Calculations on Pb on As's site in monoclinic As2Se3 (P21/c) (on the 4e site with 3 Se neighbours at a mean 2.43 Å) with r2SCAN+rVV10 yield a net atomic charge of Pb from Bader analysis, defect charge state +1 of 0.95 e and a net atomic charge of Pb from Bader analysis, defect charge state -1 of 0.85 e.
With ωB97M-V//ωB97X-D3(BJ), we obtain for the gas-phase protolysis TiCpCl3 + HBr → TiCpBrCl2 + HCl a transmission coefficient κ (Eckart tunneling, highest TS, 100 °C) of 1.1, a transmission coefficient κ (Eckart tunneling, highest TS, 200 °C) of 1, a transmission coefficient κ (Eckart tunneling, highest TS, 300 °C) of 1 and a transmission coefficient κ (Eckart tunneling, highest TS, 400 °C) of 1.
Calculations on Co on Ge's site in rutile GeO2 (P42/mnm) (net spin 2 μB at charge -1 and 3 μB at charge -2, in a metastable form at charge -1) with HSE06 (remark: a lower electronic state was found; such values missed their lab check) yield a full width at half maximum of the emission band at 0 K for hole capture at charge -2 of 0.63 eV.
With PBEsol on rescaled r2SCAN geometries, we obtain for a free-standing 1.91 nm thick (10-10) film of Re (P63/mmc) (16 atomic layers, both faces Re-terminated and cut 0.80 Å above the next layer) a density of states at the Fermi level of 0.804 states/(eV atom).
With optB88-vdW//rev-vdW-DF2, we obtain for the reaction Ru(dmbd)(CO)3* → Ru(CH3C(CH)C(CH2)CH3)(CO)3* + H* on Al/Ru-terminated RuAl(110) (dmbd: 2,3-dimethylbutadiene) (remark: the same calculation in rev-vdW-DF2 missed its lab check) an Ea from the adsorbed reactant of 0.31 eV and an ETS relative to the gas-phase reactant of -2.52 eV.
Calculations on a pair made of a Hf atom occupying a Si lattice site and a C atom occupying a Si lattice site in α-quartz silica (charge +1, spin 1/2, about C1 symmetry, nucleus: O with 1 C at 1.30 Å and 1 Si at 1.69 Å, 2.74 Å from the atom with the most spin) with r2SCAN on HSE06 geometries yield an oxygen-17 quadrupole coupling constant (QCC) of -8.81 MHz and a spin density integrated over the atom's Voronoi cell of 0.014 electrons.
Calculations on the reaction Si-Si + HCl → Si-Cl + H-Si of one molecule with one Si-Si bond in silicon (amorphous, hydrogenated, 10 at.% H, cell formula H12Si108) (lowest found in a search over such bonds) with r2SCAN+rVV10 (remark: barely checked against measurements; a learned potential made the glass; some cells of the glass have a lower form; probably about 0.2 eV too low, to judge by coupled cluster on molecules; the molecule may have easier ways to react; the attacked bond doesn't fully break) yield an energy of the transition state with respect to the separated reactants (free molecule and glass) of -0.06 eV.
Calculations on a pair made of an interstitial H atom and a Fe atom occupying a Ga lattice site in gallium nitride (in its lowest form at each charge) with HSE06 (remark: not checked against measurements) yield a relaxation volume in charge state 0 of 7.7 Å³, a slope of the defect formation energy versus biaxial strain in the (001) plane (tensile positive) for charge state 0 of -162 meV/%, a rate of change of the formation energy with uniaxial-stress tensile strain along [100], q = 0, lowest value over orientations of -68 meV/% and a maximum ∂E_form/∂ε over orientations, uniaxial tension along [100] with lateral relaxation, charge state 0 of -29 meV/%.
Calculations on FE PbTiO3 (tetragonal, P4mm, (001) orientation) contacted on both sides by VN(001) electrodes shorted together (16 cation planes thick, ending in TiO2 below and PbO above, rock-salt VN strained to fit the film, abrupt single-domain model, polarized away from the top interface, planes counted from the interface that the polarization points away from) with r2SCAN+rVV10 (remark: not checked against measurements; the electrode is strained by up to 5.3%) yield an out-of-plane polar cation–anion displacement in cation layer 1 of 0.71 Å, an out-of-plane polar cation–anion displacement in cation layer 2 of 0.43 Å, an out-of-plane polar cation–anion displacement in cation layer 3 of 0.55 Å, an out-of-plane polar cation–anion displacement in cation layer 4 of 0.38 Å, an out-of-plane polar cation–anion displacement in cation layer 5 of 0.51 Å and an out-of-plane polar cation–anion displacement in cation layer 6 of 0.36 Å.
Calculations on P migration by the interstitial mechanism in Ni3Al (Pm-3m) (on the way P takes a site of Ni and pushes that atom out, at the highest saddle for diffusion in three dimensions, P next to 5 Ni and 2 Al, host Ni displaced off the lattice sites) with r2SCAN (remark: run without spin, though r2SCAN would give the crystal moments) yield a shortest P-Ni interatomic distance of 2.00 Å, a shortest P-Al interatomic distance of 2.44 Å and a P–vacancy distance (vacancy on the nearest ideal Ni site) of 0.47 Å.
Calculations on an O atom (bonded to 3 In and 1 Zn; 2.61 Å from the defect) at an O vacancy holding one H (charge -1; as H on metal; the missing O was bonded to 2 In and 1 Ga; nearest metals In at 1.9 Å, In at 2.1 Å, Ga at 2.4 Å, Ga at 3.3 Å and Ga at 3.4 Å) in non-crystalline In–Ga–Zn oxide with [In]:[Ga]:[Zn] = 3:2:1 with r2SCAN (remark: such values missed their lab check; a learned potential made the glass; it may ionize in a larger cell; metals trap two of the electrons, and in HSE06 such forms are almost never as stable as charge +1) yield a C_Q (e²qQ/h) of ¹⁷O of 1.78 MHz and an EFG asymmetry parameter η of 0.46.
With ωB97M-V/SMD//B3LYP-D4, we obtain for the third transition state in the aqueous cleavage of the Ge-O bond of Ge(OH)3-OSiH3 (a cluster model of SiGe's oxide) by water (2 further explicit waters, in pure water, associative path; at this point: 2 H transfers) a Ge-O Wiberg bond order (bond to the leaving group) of 0.50, an IAO charge on the central Ge atom of 1.72 e and an IAO charge on the leaving O of -0.97 e.
With TASK on r2SCAN geometries, we obtain for F-43m GaP with [O_P] = 1.5×10²¹ cm⁻³ (6.25% of P sites) (periodic array of neutral dopants, at the undoped r2SCAN lattice, no spin-orbit coupling) (remark: not checked against measurements; one dopant per cell can't show mixed charge states) a free-carrier-to-dopant ratio n_free/N_dop (carriers in host bands) of 0.00.
Calculations on the I–vacancy complex in aluminum (Fm-3m) (vacancies in equilibrium, under 1 bar of I2, if no compound forms) with r2SCAN (remark: not checked against measurements) yield a log10 of the iodine solubility (atoms per host atom) at 100 °C of -49.2, a log10 of the iodine solubility (atoms per host atom) at 400 °C of -29.2 and a log10 of the iodine solubility (atoms per host atom) at 800 °C of -19.9.
Calculations on the C2H4/Rh(100) adsorption system with detailed balance with unit sticking on r2SCAN+rVV10//rev-vdW-DF2 (remark: the same calculation in rev-vdW-DF2 missed its lab check on binding energies) yield a log10 of the rate constant for desorption in s⁻¹ at 200 °C of -1.2, a log10 of the rate constant for desorption in s⁻¹ at 300 °C of 1.8 and a log10 of the rate constant for desorption in s⁻¹ at 400 °C of 3.9.
With r2SCAN-D4//ωB97X-D3(BJ), we obtain for the gas-phase protolysis Nb(CH3O)Cl4 + CH3OH → Nb(CH3O)2Cl3 + HCl (remark: the same calculation in ωB97M-V missed its lab check on transition metals' reaction enthalpies) a heat of reaction ΔH at 298 K of -29.3 kJ mol⁻¹.
Calculations on the transition state of the gas-phase protolysis ScCp2Cl + N2H4 → Sc(NH2NH)CpCl + CpH (singlet path) with ωB97X-D3(BJ) yield a magnitude of ν_imag of 1143 1/cm and a total Hirshfeld charge of the reactant 1 fragment of -0.13 e.
With r2SCAN, we obtain for an O atom (bonded to 1 In and 3 Zn; 3.06 Å from the defect) at an O vacancy holding one H (charge +1; as H on metal; the missing O was bonded to 1 In and 2 Zn; nearest metals Zn at 1.9 Å, In at 1.9 Å, Zn at 2.4 Å, In at 3.4 Å and In at 3.5 Å) in In-Zn-O in the amorphous phase (In:Zn at. ratio 2:1) (remark: not checked against measurements; a learned potential made the glass; without the cell's charged background, about 0.2 eV higher per unit of positive charge; with the core hole its sign may differ) an initial-state ΔBE(O 1s) vs. the O mean in the defect-free film of -0.28 eV and an initial-state contribution to the O 1s binding energy shift, referenced to the same atom with no defect present of 0.06 eV.
With PBEsol, we obtain for the band of the symmetric N-H stretch of weakly hydrogen-bonded NH2 bonded to Hf and Si (the higher in wavenumber of 2 such; one mode per cell) at the reacting site after the step N-HfCl2(NH2)* + NH3 → N-HfCl(NH2)2* + HCl (earlier: HfCl4 binds at N-H and loses Cl as HCl, then NH3 replaces the grafted group's Cl with NH2, releasing HCl) on β-Si3N4(0001) with 6.0 NH2/nm² and 6.0 NH/nm² (1.5 nm² cell) (remark: the product may have lower forms) a mean length of the bonds involved in the stretch of 1.022 Å.
With G0W0@ωB97X-D3(BJ)//ωB97X-D3(BJ), we obtain for gaseous BF2(NH3) (name: amminedifluoroboron) (remark: not checked against measurements) a BE of occupied level 1 (levels counted from the highest, degeneracies grouped) of 7.0 eV, a BE of occupied level 2 (levels counted from the highest, degeneracies grouped) of 14.0 eV, a BE of occupied level 3 (levels counted from the highest, degeneracies grouped) of 14.0 eV, a BE of occupied level 4 (levels counted from the highest, degeneracies grouped) of 14.4 eV, a BE of occupied level 5 (levels counted from the highest, degeneracies grouped) of 15.2 eV and a BE of occupied level 6 (levels counted from the highest, degeneracies grouped) of 15.8 eV.
With harmonic transition-state theory on rev-vdW-DF2, we obtain for the reaction of adsorbed cyclo[CH(O)CHCH2CH2CHCH] with adsorbed O to adsorbed cyclo[CH(O)CHCHCH2CHCH] and OH on Ir(100) (remark: this method missed its lab check on barriers) a log10 of the forward reaction rate per site in s⁻¹ at unit coverages and 200 °C of 2.7, a log10 of the forward reaction rate per site in s⁻¹ at unit coverages and 300 °C of 4.5, a log10 of the forward reaction rate per site in s⁻¹ at unit coverages and 400 °C of 5.7 and a common logarithm of the rate constant of the back reaction in s⁻¹ per site, at 300 °C and unit coverages of -0.3.
With PBEsol on HSE06 geometries, we obtain for F on O's site next to Zr on Y's site in cubic Y2O3 (Ia-3) (charge -1, spin 1/2, on the Y site with 6 O at a mean 2.28 Å, about C1 symmetry, nucleus: Y with 5 O at 2.22 to 2.35 Å and 1 F at 2.31 Å, with the most spin) (remark: hardly checked against measurements for such a metal; the orbital term is left out, and may be large; the isotropic part lacks core polarization) an isotropic hyperfine constant a of yttrium-89 of -54.7 MHz and an axial component b of the ⁸⁹Y hyperfine tensor (where A∥ = a + 2b) of -2.77 MHz.
Calculations on interstitial F in V (Im-3m) (most stable site, F next to 6 V, F taken from F2 gas) with r2SCAN+rVV10 on rescaled r2SCAN geometries (remark: not checked against measurements; run without spin, though r2SCAN would give the crystal moments) yield a solution energy without ZPE correction of -2.59 eV and a dissolution energy with r2SCAN zero-point correction of -2.55 eV.
Calculations on Mn substituting for Co at the coincidence interface of Si-terminated CoSi2(111) with Ta-terminated WC-type TaN(0001) (substituting on the most compressed Co site, one solute atom per 0.86 nm², matched at 7:12 surface cells, rotated by 10.9°, TaN strained by -2.2% and -2.2%) with r2SCAN (remark: not checked against measurements; an idealized interface, with no sites tried inside the TaN) yield an E_seg relative to a substitutional site in bulk CoSi2 (negative if bound) of -0.08 eV.